According to Meep, on r²SCAN, Zr$_{2}$TiO$_{3}$ in P$\bar{6}$2m, No. 189 (gap: HSE06, wavelength: 430, period: 100, width: 30, height: 150) has a wire grid polariser extinction ratio (ER) at 430 nm of 27.0 dB and an optical transmittance of the wire grid at a wavelength of 430 nm of 74 %.